GeSi3C4 (P-4m2), -3% uniaxial strain along [001]; PBEsol; strain energy per atom: 8.755 meV/atom; uniaxial stress (+ tensile, − compressive): -8.464 GPa
Pb₂CdSn₂S₅ (R3̄m, no. 166), +0.75% biaxial strain in the (0001) plane; r2SCAN; strain energy per atom: 0.784 meV/atom; mean in-plane normal stress in the tension-positive convention: 0.679 GPa